Calculated properties

a dielectric-dependent hybrid + SOC run on interface of β-Ga₀.₅Al₁.₅O₃ with β-AlGa₀.₇₅In₀.₂₅O₃, (010) orientation, at the in-plane lattice constant of β-AlGaO₃ (remark: this method failed a lab check: barrier for holes) finished: band offset VBM(β-Ga0.5Al1.5O3) − VBM(β-AlGa0.75In0.25O3) = -0.056 eV
r2SCAN+rVV10 with HSE06 band edges run on ScB₂(0001) (P6/mmm)/InSe(0001) (P6̄m2) interface (remark: this method failed a lab check: a barrier's change between two metals on one substrate) finished: Ec − EF at the interface = 0.53 eV, EF − Ev at the interface = 0.57 eV
r2SCAN+rVV10 run on P4/nmm BaZrN2(001) on P-3m1 PtS2(0001) finished: work per unit area to separate the interface into two free surfaces = 0.65 J m⁻², shortest interatomic distance across the interface = 3.32 Å, interface dipole Δ = -2.57 eV
HSE06 + SOC run on interface of Ge0.25Si0.75 with Ge0.875Si0.125, (001) orientation, at the in-plane lattice constant of Ge0.25Si0.75 finished: band offset CBM(Si₀.₁₂₅Ge₀.₈₇₅) − CBM(Si₀.₇₅Ge₀.₂₅) = 0.285 eV, band offset VBM(Si₀.₇₅Ge₀.₂₅) − VBM(Si₀.₁₂₅Ge₀.₈₇₅) = -0.651 eV, calculated Eg(Si₀.₇₅Ge₀.₂₅) = 1.020 eV, calculated Eg(Si₀.₁₂₅Ge₀.₈₇₅) = 0.654 eV
r2SCAN+rVV10 run on InGaZnO₄(112̄0) (R3m) covered by TiSi₂(010) (Fddd) finished: shortest interatomic distance across the interface = 1.64 Å, interface dipole Δ = 0.00 eV
r2SCAN+rVV10 with HSE06 band edges run on Zn₃P₂(001) (P4₂/nmc)/InGaN₂(100) (Pmc2₁) [wurtzite (11-20)] finished: band offset VBM(Zn₃P₂) − VBM(InGaN₂) = 0.95 eV, band offset CBM(Zn₃P₂) − CBM(InGaN₂) = 0.53 eV
a dielectric-dependent hybrid + SOC run on interface of PbSn₀.₅Zr₀.₅O₃ with CaHfO₃, (001) orientation, at the in-plane lattice constant of PrScO₃ (remark: this method failed a lab check: barrier for electrons) finished: band offset CBM(CaHfO₃) − CBM(PbZr₀.₅Sn₀.₅O₃) = 2.521 eV
DFT (r2SCAN) run on Na in Ru at 800 K finished: ΔG_seg (bulk → GB) = -0.980 eV, segregation energy at the most favorable site = -1.209 eV, excess volume per solute atom = 3.106 Å³
r2SCAN+rVV10 run on Ba₄Ta₂O₉(0001) (P6₃/m) covered by V₃Sn(111) (Pm3̄n) finished: shortest interatomic distance across the interface = 1.90 Å
hybrid DFT (HSE06) run on Ge on (001) Si with Sb substitution for either Ge or Si at the interface, 1.69×10¹⁴ per cm² finished: site energy w.r.t. the main interface site (substitutional, bulk-like Si) = -0.03 eV, energy for Si-site substitution in the third atomic layer of Si with respect to the main interfacial site = 0.00 eV, energy on the substitutional site in the first atomic layer of Si relative to the main interface site = 0.03 eV, site energy w.r.t. the main interface site (substitutional, bulk-like Ge) = 0.15 eV
r2SCAN+rVV10 run on F-43m GaSb(110) on P-4m2 AlInAs2(112) [zincblende (110)], fit 2 (remark: not checked against measurements) finished: band offset VBM(GaSb) − VBM(AlInAs₂) = 0.82 eV, band offset CBM(GaSb) − CBM(AlInAs₂) = -0.01 eV
r2SCAN+rVV10 with HSE06 band edges run on Ti(0001) on NaCl(001) (rock salt structure) finished: Ec − EF at the interface = 1.54 eV